Compound	Case	Functional	Remark	Vertical trap level ET − EV(a-InGaZn₄O₇) for charge +2 → +3 [eV]	Franck-Condon shift in the final state of the +2 → +3 charge transition [eV]	Mass-weighted displacement ΔQ between charge states +3 and +2 [amu^½ Å]
interstitial Ga near the a-Al₂O₃/a-InGaZn₄O₇ interface	0.2 Å into the amorphous Al2O3 from interface 1, bonded to 4 O at charge +3, bonded to 3 O + 2 Zn at charge +1	HSE06 hybrid DFT	one site in one model; one charge is only metastable; includes a wider rearrangement of the stack; the defect moves or rebonds away from this site; not converged with the cell's size; its depth differs with its charge; this method missed its lab check; includes rebonding	0.79	2.20	26.4